First-principles data

vdW-DF-C09 run on cubic quadruple perovskite Mn7LaO12, Sn(Mn) defect (4-fold site), 1 in 14 finished: near-Fermi-level density of states (DOS, window half-width ≈ 0.4 eV) = 0.409 states/eV per atom, spin polarization near EF = -16.07 %, total spin moment ms of the cell = 51.89 μB, largest local spin magnetic moment μ_spin = 3.884 μB
DFT (r2SCAN) run on SnNi2Sc5 [No. 69] finished: near-Fermi-level density of states (DOS, window half-width ≈ 0.4 eV) = 1.082 states/eV per atom
DFT (LDA) run on Ni4Pt7CoFe2 [No. 99] finished: near-Fermi-level density of states (DOS, window half-width ≈ 0.4 eV) = 1.419 states/eV per atom, spin polarization near EF = -21.31 %, largest local spin magnetic moment μ_spin = 2.693 μB
AM05 run on Mg2Ni3Si [R-3m], neutral N interstitial, 24-atom cell finished: near-Fermi-level density of states (DOS, window half-width ≈ 0.4 eV) = 0.465 states/eV per atom
DFT (PBEsol) run on V8Ta3Hf [No. 156] finished: near-Fermi-level density of states (DOS, window half-width ≈ 0.4 eV) = 1.153 states/eV per atom
r2SCAN+rVV10 run on Ga5FeZr [No. 123], neutral V(Fe) defect, 28-atom cell finished: near-Fermi-level density of states (DOS, window half-width ≈ 0.4 eV) = 0.374 states/eV per atom
DFT (PBEsol) run on Rh3Ti2Y [No. 123] finished: near-Fermi-level density of states (DOS, window half-width ≈ 0.4 eV) = 0.810 states/eV per atom
HSE03 run on Cu2CaO3 [No. 59], Co(Ca) defect, 1 in 8 (remark: doubtful: the cell isn't fully relaxed) finished: near-Fermi-level density of states (DOS, window half-width ≈ 0.4 eV) = 0.000 states/eV per atom, total spin moment ms of the cell = 5 μB, largest local spin magnetic moment μ_spin = 2.630 μB
HSEsol run on Sr2MnPt3Si4 [C222], Cu substituting for Pt (4-fold site), 1 in 9 finished: near-Fermi-level density of states (DOS, window half-width ≈ 0.4 eV) = 0.337 states/eV per atom, spin polarization near EF = 4.68 %, total spin moment ms of the cell = 11.54 μB, largest local spin magnetic moment μ_spin = 4.089 μB
optB86b-vdW run on InPdMg5 [No. 123], Hg(In) defect, 1 in 4 finished: near-Fermi-level density of states (DOS, window half-width ≈ 0.4 eV) = 0.365 states/eV per atom
hybrid DFT (HSE06) run on Hf3Si [Pm-3n], Ge substituting for Si, 25% Ge finished: near-Fermi-level density of states (DOS, window half-width ≈ 0.4 eV) = 0.824 states/eV per atom
DFT (r2SCAN) run on Mn2FeSi [I4/mmm], Al substituting for Si, 1 in 8 (remark: doubtful) finished: near-Fermi-level density of states (DOS, window half-width ≈ 0.4 eV) = 0.627 states/eV per atom, spin polarization near EF = 78.01 %, total spin moment ms of the cell = 15.43 μB, largest local spin magnetic moment μ_spin = 3.028 μB
WC run on YLa2Mg5 [No. 12], Zr(Y) defect, 1 in 4 finished: near-Fermi-level density of states (DOS, window half-width ≈ 0.4 eV) = 0.844 states/eV per atom
hybrid DFT (HSE06) run on Cd4Rh3Pd5Ba4 [No. 8] finished: near-Fermi-level density of states (DOS, window half-width ≈ 0.4 eV) = 0.405 states/eV per atom
hybrid DFT (HSE06) run on Au3In4 [C2/m] finished: near-Fermi-level density of states (DOS, window half-width ≈ 0.4 eV) = 0.314 states/eV per atom
r2SCAN+D3(BJ) run on PtTaTe5 [No. 63] finished: near-Fermi-level density of states (DOS, window half-width ≈ 0.4 eV) = 0.266 states/eV per atom
vdW-DF-C09 run on Cu2La4O [No. 139], F(O) defect, 1 in 5 finished: near-Fermi-level density of states (DOS, window half-width ≈ 0.4 eV) = 0.811 states/eV per atom
TPSS run on InPd2Sb [No. 187], Bi(Sb) defect, 1 in 8 finished: near-Fermi-level density of states (DOS, window half-width ≈ 0.4 eV) = 0.484 states/eV per atom
hybrid DFT (HSE06) run on InCu3Au4 [No. 12], neutral Au(In) defect, 32-atom cell (remark: doubtful) finished: near-Fermi-level density of states (DOS, window half-width ≈ 0.4 eV) = 0.259 states/eV per atom
DFT (r2SCAN) run on HfTi2MoN4 [P-3m1], neutral N vacancy (next to 3 Mo and 3 Ti), 32-atom cell finished: near-Fermi-level density of states (DOS, window half-width ≈ 0.4 eV) = 0.517 states/eV per atom
DFT (PBEsol) run on Al6CuRu7 [No. 123] finished: near-Fermi-level density of states (DOS, window half-width ≈ 0.4 eV) = 0.886 states/eV per atom
DFT (PBEsol) run on Pt2MnTa [No. 123] (remark: doubtful: the average over energy may be far from the value at the Fermi level itself, and can even change the other way) finished: near-Fermi-level density of states (DOS, window half-width ≈ 0.4 eV) = 0.464 states/eV per atom, spin polarization near EF = -42.27 %
r2SCAN+SOC run on Ru3WGe4 [No. 146], neutral Ge(W) defect, 32-atom cell finished: near-Fermi-level density of states (DOS, window half-width ≈ 0.4 eV) = 0.506 states/eV per atom
hybrid DFT (HSE06) run on MoTa7 [No. 10] finished: near-Fermi-level density of states (DOS, window half-width ≈ 0.4 eV) = 0.919 states/eV per atom